{"compound": "reaction NH* + O* → OH* + N* on Ru(10-11)", "method": "harmonic transition-state theory on r²SCAN+rVV10//rev-vdW-DF2", "remark": "the same calculation in rev-vdW-DF2 missed its lab check on barriers", "log10 of the forward rate constant in s⁻¹ (200 °C, per site at unit coverages)": -1.7, "log10 of the forward rate constant in s⁻¹ (300 °C, per site at unit coverages)": 0.9, "log10 of the forward rate constant in s⁻¹ (400 °C, per site at unit coverages)": 2.7, "log10 of the backward rate constant in s⁻¹ (300 °C, per site at unit coverages)": 4.7}
{"compound": "amorphous InGaZnO4 of low density (5.53 g/cm³)", "system": "O atom (bonded to 1 In, 1 Ga and 1 Zn; 2.67 Å from the defect) at an O vacancy (charge +2; the missing O was bonded to 1 In and 2 Ga; nearest metals In at 2.1 Å, Ga at 2.6 Å, Ga at 2.6 Å, In at 3.3 Å and Zn at 3.4 Å)", "method": "r²SCAN", "remark": "such values missed their lab check; a learned potential made the glass", "quadrupole coupling C_Q of ¹⁷O [MHz]": 5.12, "field-gradient asymmetry η": 0.70}
{"compound": "monoclinic HfO2", "space_group": "P21/c", "system": "interstitial N next to interstitial N, charge -1, Ci symmetry, local vibrational mode: the only one, mainly a stretch of N-N", "method": "r²SCAN", "remark": "its lab check passed, but had no case like this", "isotope shift of the harmonic wavenumber (¹⁵N in place of ¹⁴N at both of the defect's N) [cm-1]": -68.7}
{"compound": "amorphous indium gallium zinc oxide with an atomic ratio of In:Ga:Zn = 1:3:6", "system": "interstitial H (charge 0; as H on metal; nearest metals Zn at 1.7 Å, Zn at 1.7 Å, Zn at 2.8 Å, Zn at 3.0 Å and Zn at 3.1 Å)", "method": "LAK on r²SCAN geometries", "remark": "not checked against measurements; a learned potential made the glass; the structure isn't a minimum in HSE06; this form is never the stable one in HSE06", "standard deviation of the whole ESR pattern from In, Ga and H hyperfine splittings [mT]": 7.8, "standard deviation of the whole ESR pattern from In, Ga and H hyperfine splittings (without the nucleus that adds most) [mT]": 2.5, "participation ratio of the spin (as a share of a cell of about 150 atoms)": 0.055}
{"compound": "In2O3 (amorphous)", "system": "O atom (bonded to 3 In; 3.38 Å from the defect) at an O vacancy (charge 0; the missing O was bonded to 4 In; nearest metals In at 1.6 Å, In at 1.8 Å, In at 2.4 Å, In at 2.5 Å and In at 3.7 Å)", "method": "HSE06 on r²SCAN geometries", "remark": "such values missed their lab check; a learned potential made the glass", "quadrupole coupling C_Q of ¹⁷O [MHz]": 5.27}
{"compound": "TiBr2* on N/Ti-terminated TiN(100)", "method": "rev-vdW-DF2", "net Bader charge on the adsorbate [e]": -0.12, "work function change on adsorption (one adsorbate per 1.07 nm²) [eV]": 0.75, "highest harmonic wavenumber of the adsorbate [cm-1]": 345}
{"compound": "4H-silicon carbide", "system": "silicon divacancy (V_Si–V_Si), h-site Si next to h-site Si, N↑ − N↓ equivalent to 6 μB with defect charge -2 and 5 μB with defect charge -3, not the ground-state form but a metastable one at charge -2", "method": "r²SCAN", "remark": "the same atoms are lower as another defect; the spin is unsure; the pair isn't bound at some charges; such energies were too low in their lab check", "vertical emission energy if radiative (electron capture at charge -2) [eV]": 0.72, "vertical photoionization energy (electron release from charge -3) [eV]": 1.15, "vertical emission energy if radiative (hole capture at charge -3) [eV]": 1.46, "vertical photoionization energy (hole release from charge -2) [eV]": 1.89}
{"compound": "wurtzite GaN with 16.7% Y on the cation sublattice", "system": "(0001) thin film under -3% biaxial strain, one quasirandom Ga40Y8N48 supercell, monodomain state", "method": "r²SCAN", "remark": "not checked against measurements", "piezoelectric constant e33 [C/m²]": 0.62, "piezoelectric constant e31 [C/m²]": -0.72, "piezoelectric constant e15 [C/m²]": -0.56, "piezoelectric constant e31,f of a clamped film [C/m²]": -0.94}
{"compound": "electron-attachment-induced cleavage of vapor-phase FeBr(CO) into neutral Fe(CO) and the atomic bromine anion", "method": "B2GP-PLYP-D3(BJ)//ωB97X-D3(BJ)", "remark": "not checked against measurements; a ground state's spin is unsure", "thermochemical threshold energy at 0 K [eV]": 1.14}
{"compound": "Si(001)-(2×1) with SB steps having rebonded edges and H passivation away from the reaction site", "system": "reaction SiHCl(g) → SiHCl* (addition to dangling bonds; the Si atom bridges the two sites) at two neighbouring rebonded atoms at a step's foot (bare Si and bare Si), 4.73 nm² slab cell", "method": "RPBE//r²SCAN+rVV10", "remark": "not checked against measurements", "reaction energy (from the separated reactants to the product) [eV]": -3.15}
{"compound": "Ne + As system (two neutral atoms in free space)", "system": "sign convention: + for a positive As end, state: lowest found", "method": "scalar-relativistic r²SCAN", "dipole moment (0.15 Å apart) [D]": 0.02, "dipole moment (0.2 Å apart) [D]": -0.37, "dipole moment (0.25 Å apart) [D]": -4.59, "dipole moment (0.3 Å apart) [D]": -3.54, "dipole moment (0.35 Å apart) [D]": -2.14, "dipole moment (0.4 Å apart) [D]": -0.45}
{"compound": "P + Tl system (two neutral atoms in free space)", "system": "lowest electronic state found, head-on collision, vs. center-of-mass energy", "method": "scalar-relativistic ωB97M-V", "remark": "not checked against measurements; lacks spin-orbit coupling, which matters here", "distance of closest approach (at 1 eV) [Å]": 1.932, "distance of closest approach (at 3 eV) [Å]": 1.798, "distance of closest approach (at 10 eV) [Å]": 1.588, "distance of closest approach (at 30 eV) [Å]": 1.352, "distance of closest approach (at 100 eV) [Å]": 1.074}